Computed values

compound; symmetry; system; functional; remark; result
Mg4ZnO5; Immm; -; LDA; -; mh* (harmonic average over directions) 2.056 m_e
Mn2NiSi; P4/mmm; -; PBEsol; -; incompressibility 195 GPa
WSiC2; R3m; -; r2SCAN-L; doubtful: it includes the strain energy of another functional's geometry; formation energy 0.26 eV/atom
RuGe2; C2/m; +1% strain applied along the [100] axis; mBEEF; -; "mean density of states in a window of roughly ±0.2 eV centred on EF 0.134 states/eV per atom; E_strain 1.510 meV/atom; uniaxial stress σ (positive in tension) 3.224 GPa"